1. Ni3GeSe4 [I-42m]: DFT-PBEsol density of states within about 0.2 eV of the Fermi level 0.701 states/eV per atom, shear modulus (Hill average) 18.67 GPa, Young's modulus (Hill average) 52.23 GPa, elastic constant C11 100.3 GPa, elastic constant C12 79.54 GPa, elastic constant C13 76.70 GPa
2. SnAgNb4C2 [P-6m2], (11-20) surface, d_slab = 4.8 Å: DFT-PBEsol density of states within about 0.2 eV of the Fermi level 0.748 states/eV per atom
3. Al2MnGe, slab model of the (001) surface, ~8 Å thick, indexed on the ordered crystal's axes, outermost Al replaced by In: DFT-PBEsol density of states within about 0.2 eV of the Fermi level 0.709 states/eV per atom, spin polarisation near the Fermi level -60.62 %, largest spin moment on one atom 2.318 μB
4. RhIrW [P2_1/m], (010) surface, d_slab = 6.5 Å: DFT-HSE06 density of states within about 0.2 eV of the Fermi level 0.699 states/eV per atom
5. AlPtCoMn [F-43m], (110) surface, d_slab = 6.3 Å: LDA (VWN) density of states within about 0.2 eV of the Fermi level 0.833 states/eV per atom, largest spin moment on one atom 3.566 μB
6. Y2MgS3 [I4/mmm]: DFT (LDA) density of states within about 0.2 eV of the Fermi level 0.276 states/eV per atom
7. Ti3Nb2C5 [C2/m], (110) surface, d_slab = 8.7 Å: v2-sregTM density of states within about 0.2 eV of the Fermi level 0.329 states/eV per atom
8. PdRh4Ti5 [P4/mmm], (101) surface, d_slab = 11.5 Å: r2SCAN+D3(BJ) density of states within about 0.2 eV of the Fermi level 0.874 states/eV per atom
9. CoTi4Ge3 [I4/mcm], (101) surface, d_slab = 6.6 Å: DFT-HSE06 density of states within about 0.2 eV of the Fermi level 0.596 states/eV per atom
10. Cu2Au3, slab model of the (001) surface, t_film ≈ 13 Å, surface ∥ parent {111}_tet, Ag replacing the outermost Au: DFT-PBEsol (remark: doubtful) density of states within about 0.2 eV of the Fermi level 0.322 states/eV per atom
11. MoPd2 [R-3m], (10-11) surface, 11.9 Å film: OFR2 density of states within about 0.2 eV of the Fermi level 1.141 states/eV per atom
12. HfPtSi2 [Pmn21]: DFT (LDA) density of states within about 0.2 eV of the Fermi level 0.280 states/eV per atom